Simulation summary

Sr + O dissociation channel of the isolated SrO molecule by PBE0-D3(BJ)//ωB97X-D3(BJ) (remark: not checked against measurements) → ΔE_diss(0 K) 4.23 eV